DFT results

r²SCAN ΔSCF on r²SCAN+rVV10 geometries run on Ir(111) with one fcc-bound O atom per four top-layer Ir atoms (2×2 periodicity), surface Ir atom (bonded to 9 Ir, and to N of the adsorbate; 1.1 Å below the adsorbate-free surface's top heavy atom) beside intact adsorbed HNEtMe, θ = 0.98 nm⁻² (remark: its lab check passed, but had no case like this) finished: Ir 4f7/2 core-level binding energy relative to EF (calibrated against one experimental peak) = 60.48 eV, binding energy offset of the iridium 4f7/2 photoemission peak from the substrate's own peak = -0.33 eV, Ir 4f7/2 CLS in the initial-state approximation, relative to the substrate peak = -0.44 eV, final-state contribution to the Ir 4f7/2 core-level shift relative to the substrate peak = 0.11 eV